| compound | symmetry | system | functional | result |
|---|---|---|---|---|
| cubic Ir$_{3}$Al | Pm$\bar{3}$m | - | rev-vdW-DF2 | volume per atom 14.2 Å3/atom |
| monoclinic Ta$_{3}$Nb$_{2}$C$_{5}$ | C2/m | (010)-plane biaxial strain: +2.4%, cell clamped out of plane | GGA-PBEsol | mean nearest-neighbour (NN) spacing 2.243 Å; minimum first-shell distance around Ta 2.236 Å; longest Ta bond length in the first coordination shell 2.279 Å |
| HfSnSe2Te2 | Pm | +2.4% biaxial strain in the (100) plane | r2SCAN+D3(BJ) | volume per atom 30.1 Å3/atom |
| AlI$_{3}$ | - | two-dimensional structure | GGA-PBE | EA 3.81 eV |